First-principles data

crystal & symmetry & functional & cell volume per atom [Å³/atom] \\
\hline
Rh$_4$As$_4$Te$_3$Se & R3, rhombohedral & GGA-PBEsol & 18.9 \\
Ti$_6$Mo$_2$Al$_3$Co & Cmmm, orthorhombic & GGA-PBEsol & 15.1 \\